Calculated properties

1. MgCdSTe (P3m1, no. 156): PET-OMAD-S (machine-learned potential) (remark: without LO-TO splitting) highest-frequency Γ mode without LO–TO splitting 341 cm^-1
2. rock-salt CsCl (Fm-3m): LDA static dielectric constant ε0 5.4; vs lab value: CsCl (Pm-3m): static permittivity = 7.2 (table mostly at 300 K)
3. MgGeN2 (P3m1, no. 156), shear strain of +2.25% between the [1-100] and [0001] directions: PBEsol average nearest-neighbor distance 1.874 Å, minimum first-shell coordination distance d_min of Mg 1.984 Å, maximum first-shell Mg–neighbour separation r_max 2.148 Å
4. ordered MoSe0.5S1.5, freestanding sheet, isotropic in-plane strain of -0.8%: GFN1-xTB (tight binding) lowest optical phonon frequency at Γ (imaginary shown as negative) 108.5 cm^-1
5. W2ZrN3 (P3m1, no. 156): PBE DOS within ~0.4 eV of EF 0.506 states/eV per atom
6. GeTiO4 (P312, no. 149), biaxially strained by -0.5% in the (0001) plane: r2SCAN electron band mass 1.91 m_0
7. TaSSe (P63mc, no. 186): PBE (remark: doubtful) DOS within ~0.4 eV of EF 0.634 states/eV per atom
8. PbGe2SiO8 (P3m1, no. 156): LDA (remark: doubtful: it includes the strain energy of another functional's geometry) ΔHf -1.68 eV atom⁻¹